With TASK on r²SCAN geometries, we obtain for β-Ga2O3 (C2/m) with Al on 4.17% of the Ga sites (1.6×10²¹ cm⁻³) (periodic array of neutral dopants, site beside 6 O, at the undoped r2SCAN lattice, site symmetry m, no spin-orbit coupling) (remark: not checked against measurements; another form is close in energy, and other methods may prefer it) an impurity scattering potential for electrons (rms matrix element times cell volume) at q = 0.67 Å⁻¹ and 1.21 eV from the conduction band edge of 25 eV Å³.
With LAK on r²SCAN geometries, we obtain for P63mc ZnO containing 1.2×10²¹ cm⁻³ of Ge_Zn substitutional defects (2.78% of Zn sites) (periodic dopants in the neutral charge state, lattice vectors of the r2SCAN-relaxed undoped host, spin-orbit effects omitted) (remark: not checked against measurements) an impurity scattering potential for electrons (rms matrix element times cell volume) at q = 0.60 Å⁻¹ and 1.05 eV from the conduction band edge of 110 eV Å³.
Calculations on the 4H polytype of SiC (P6₃mc) with arsenic substituted for 2.78% of its carbon atoms (1.3×10²¹ dopants per cm³) (dopants: neutral and periodic, site: hexagonal, neighbors: 4 Si, lattice: undoped r2SCAN, site symmetry: 3m, SOC: off) with HSE06 on r²SCAN geometries (remark: not checked against measurements; another form is close in energy, and other methods may prefer it) yield an impurity scattering potential for electrons (rms matrix element times cell volume) at q = 0.79 Å⁻¹ and 0.40 eV from the conduction band edge of 70 eV Å³.
With DFT (r2SCAN), we obtain for ZnO (P63mc) with Hf on 2.08% of the Zn sites (8.8×10²⁰ cm⁻³) (periodic array of neutral dopants, at the undoped r2SCAN lattice, no spin-orbit coupling) (remark: not checked against measurements) an impurity scattering potential for electrons (rms matrix element times cell volume) at q = 0.60 Å⁻¹ and 1.05 eV from the conduction band edge of 18 eV Å³.
Calculations on InGaZnO4 (R3m) with W on 25% of the In sites (3.1×10²¹ cm⁻³) (crystal with Ga and Zn in separate layers, periodic array of neutral dopants, at the undoped r2SCAN lattice, no spin-orbit coupling) with TASK on r²SCAN geometries (remark: not checked against measurements; dopant states pin the Fermi level, so the carrier count is an estimate) yield an impurity scattering potential for electrons (rms matrix element times cell volume) at q = 1.12 Å⁻¹ and 2.69 eV from the conduction band edge of 17 eV Å³.
Calculations on Al-substituted InGaZnO4 (R3m, 11.1% of the Zn sublattice, 1.4×10²¹ cm⁻³) (gallium and zinc occupying different crystal layers, neutral dopant superlattice, r2SCAN cell parameters of the undoped host, SOC excluded) with DFT (r2SCAN) (remark: not checked against measurements) yield an impurity scattering potential for electrons (rms matrix element times cell volume) at q = 0.73 Å⁻¹ and 1.51 eV from the conduction band edge of 7 eV Å³.
Calculations on β-Ga2O3 (C2/m) with B on 4.17% of the Ga sites (1.6×10²¹ cm⁻³) (periodic array of neutral dopants, site beside 4 O, at the undoped r2SCAN lattice, site symmetry m, no spin-orbit coupling) with TASK on r²SCAN geometries (remark: not checked against measurements; another form is close in energy, and other methods may prefer it) yield an impurity scattering potential for electrons (rms matrix element times cell volume) at q = 0.67 Å⁻¹ and 1.21 eV from the conduction band edge of 72 eV Å³.
Calculations on InP (F-43m) with Te on 1.56% of the P sites (3.1×10²⁰ cm⁻³) (periodic array of neutral dopants, at the undoped r2SCAN+rVV10 lattice, no spin-orbit coupling) with DFT (r2SCAN) (remark: not checked against measurements) yield an impurity scattering potential for electrons (rms matrix element times cell volume) at q = 0.93 Å⁻¹ and 0.88 eV from the conduction band edge of 39 eV Å³.
With HSE06 on r²SCAN geometries, we obtain for P63mc ZnO containing 1.2×10²¹ cm⁻³ of La_Zn substitutional defects (2.78% of Zn sites) (periodic dopants in the neutral charge state, lattice vectors of the r2SCAN-relaxed undoped host, spin-orbit effects omitted) (remark: not checked against measurements) an impurity scattering potential for electrons (rms matrix element times cell volume) at q = 0.60 Å⁻¹ and 1.05 eV from the conduction band edge of 60 eV Å³.
Calculations on Ca-doped InGaZnO4 (R3m, 6.25% of Zn sites, 7.7×10²⁰ cm⁻³) (gallium and zinc occupying different crystal layers, neutral dopant superlattice, r2SCAN cell parameters of the undoped host, SOC excluded) with LAK on r²SCAN geometries (remark: not checked against measurements) yield an impurity scattering potential for electrons (rms matrix element times cell volume) at q = 0.60 Å⁻¹ and 1.09 eV from the conduction band edge of 24 eV Å³.
Calculations on Si-doped InGaZnO4 (R3m, 6.25% of Ga sites, 7.7×10²⁰ cm⁻³) (gallium and zinc occupying different crystal layers, neutral dopant superlattice, r2SCAN cell parameters of the undoped host, SOC excluded) with DFT (r2SCAN) (remark: not checked against measurements) yield an impurity scattering potential for electrons (rms matrix element times cell volume) at q = 0.60 Å⁻¹ and 1.09 eV from the conduction band edge of 9 eV Å³.
With TASK on r²SCAN geometries, we obtain for Ge (Fd-3m) substitutionally doped with 1.4×10²¹ cm⁻³ P (3.12 at.%) (periodic arrangement of neutral dopant atoms, undoped bulk r2SCAN cell dimensions, without spin-orbit coupling, E_CBM evaluated at L) (remark: not checked against measurements) an impurity scattering potential for electrons (rms matrix element times cell volume) at q = 1.11 Å⁻¹ and 0.03 eV from the conduction band edge of 44 eV Å³.
Calculations on W-substituted InGaZnO4 (R3m, 11.1% of the In sublattice, 1.4×10²¹ cm⁻³) (non-SOC calculation, crystal with distinct Ga and Zn layers, ordered array of charge-neutral dopants, local symmetry C_s, undoped lattice constants from r2SCAN) with LAK on r²SCAN geometries (remark: not checked against measurements; dopant states pin the Fermi level, so the carrier count is an estimate) yield an impurity scattering potential for electrons (rms matrix element times cell volume) at q = 0.73 Å⁻¹ and 1.51 eV from the conduction band edge of 43 eV Å³.
With HSE06 on r²SCAN geometries, we obtain for c-Si (Fd-3m) at a substitutional C doping level of 7.7×10²⁰ cm⁻³ (atomic fraction 1.56%) (periodic dopants in the neutral charge state, lattice vectors of the r2SCAN-relaxed undoped host, spin-orbit effects omitted) (remark: not checked against measurements) an impurity scattering potential for electrons (rms matrix element times cell volume) at q = 0.58 Å⁻¹ and 0.04 eV from the conduction band edge of 25 eV Å³.
Calculations on Ge-substituted InGaZnO4 (R3m, 25% of the In sublattice, 3.1×10²¹ cm⁻³) (gallium and zinc occupying different crystal layers, neutral dopant superlattice, r2SCAN cell parameters of the undoped host, SOC excluded) with DFT (r2SCAN) (remark: not checked against measurements) yield an impurity scattering potential for electrons (rms matrix element times cell volume) at q = 1.12 Å⁻¹ and 2.69 eV from the conduction band edge of 19 eV Å³.
Calculations on thallium-doped In2O3 (Ia-3) containing 9.5×10²⁰ cm⁻³ of substitutional Tl_In (3.12% of that sublattice) (neutral impurity under periodic boundary conditions, site surrounded by 6 O, site-symmetry group 2, cell held at the undoped r2SCAN lattice, without spin-orbit coupling) with LAK on r²SCAN geometries (remark: not checked against measurements; another form is close in energy, and other methods may prefer it) yield an impurity scattering potential for electrons (rms matrix element times cell volume) at q = 0.62 Å⁻¹ and 1.21 eV from the conduction band edge of 92 eV Å³.
Calculations on heavily doped InAs (F-43m) with 1.56% substitution of In by Sn ([Sn] = 2.8×10²⁰ cm⁻³) (neutral dopants in a periodic supercell, lattice constants fixed at the undoped r2SCAN+rVV10 values, without SOC) with DFT (r2SCAN) (remark: not checked against measurements) yield an impurity scattering potential for electrons (rms matrix element times cell volume) at q = 0.45 Å⁻¹ and 1.25 eV from the conduction band edge of 160 eV Å³.
With DFT (r2SCAN), we obtain for P63mc ZnO containing 2.6×10²¹ cm⁻³ of Be_Zn substitutional defects (6.25% of Zn sites) (periodic dopants in the neutral charge state, lattice vectors of the r2SCAN-relaxed undoped host, spin-orbit effects omitted) (remark: not checked against measurements) an impurity scattering potential for electrons (rms matrix element times cell volume) at q = 0.60 Å⁻¹ and 1.05 eV from the conduction band edge of 33 eV Å³.
Calculations on SiGe (F-43m) with Sn on 3.7% of the Ge sites (8.7×10²⁰ cm⁻³) (ordered alloy, periodic array of neutral dopants, at the undoped r2SCAN lattice, no spin-orbit coupling) with DFT (r2SCAN) (remark: not checked against measurements) yield an impurity scattering potential for electrons (rms matrix element times cell volume) at q = 1.07 Å⁻¹ and 0.12 eV from the conduction band edge of 5 eV Å³.
With TASK on r²SCAN geometries, we obtain for SnO2 (P42/mnm) with Ge on 3.12% of the Sn sites (8.6×10²⁰ cm⁻³) (periodic array of neutral dopants, at the undoped r2SCAN lattice, no spin-orbit coupling) (remark: not checked against measurements) an impurity scattering potential for electrons (rms matrix element times cell volume) at q = 0.66 Å⁻¹ and 1.28 eV from the conduction band edge of 16 eV Å³.
Calculations on heavily doped SiGe (F-43m) with 1.56% substitution of Ge by Bi ([Bi] = 3.7×10²⁰ cm⁻³) (ordered alloy, periodically repeated neutral dopants, lattice constants fixed at the undoped r2SCAN values, no SOC) with LAK on r²SCAN geometries (remark: not checked against measurements) yield an impurity scattering potential for electrons (rms matrix element times cell volume) at q = 0.57 Å⁻¹ and 0.04 eV from the conduction band edge of 41 eV Å³.
With DFT (r2SCAN), we obtain for P6_3mc GaN with a substitutional Ge_Ga concentration of 9.2×10²⁰ cm⁻³ (2.08% of Ga sites) (periodic dopants in the neutral charge state, lattice vectors of the r2SCAN-relaxed undoped host, spin-orbit effects omitted) (remark: not checked against measurements) an impurity scattering potential for electrons (rms matrix element times cell volume) at q = 0.61 Å⁻¹ and 1.21 eV from the conduction band edge of 65 eV Å³.
With LAK on r²SCAN geometries, we obtain for zinc-blende SiC (3C, F-43m) with 3.7% Te substitution on the Si sublattice (1.8×10²¹ dopants/cm³) (ordered neutral dopants, r2SCAN lattice parameters of the pristine host, site symmetry -43m, spin-orbit coupling neglected) (remark: not checked against measurements; another form is close in energy, and other methods may prefer it) an impurity scattering potential for electrons (rms matrix element times cell volume) at q = 0.96 Å⁻¹ and 0.89 eV from the conduction band edge of 5 eV Å³.
Calculations on Sc-substituted InGaZnO4 (R3m, 25% of the Zn sublattice, 3.1×10²¹ cm⁻³) (gallium and zinc occupying different crystal layers, neutral dopant superlattice, r2SCAN cell parameters of the undoped host, SOC excluded) with DFT (r2SCAN) (remark: not checked against measurements) yield an impurity scattering potential for electrons (rms matrix element times cell volume) at q = 1.12 Å⁻¹ and 2.69 eV from the conduction band edge of 13 eV Å³.